CaAg$_2$In (Fm$\bar{3}$m, no. 225), in the YAg$_2$In lattice / r²SCAN / density of states within about 0.2 eV of the Fermi level 0.408 states/eV per atom / Drude plasma energy (mean over directions) 6.379 eV / resistivity times mean free path, ρλ (mean over directions) 11.46 10⁻¹⁶ Ω m²
Hf2TiMnAl3 (P6mm) / PBEsol+SOC (remark: doubtful) / density of states within about 0.2 eV of the Fermi level 0.782 states/eV per atom / largest spin moment on one atom 2.446 μB / largest orbital moment on one atom, in size 0.026 μB
CdZrZn2 (P4/mmm) / vdW-DF-cx / density of states within about 0.2 eV of the Fermi level 0.456 states/eV per atom / mean Fermi velocity 6.136 10⁵ m/s
HfVSi (P4/nmm) / OFR2 / density of states within about 0.2 eV of the Fermi level 0.439 states/eV per atom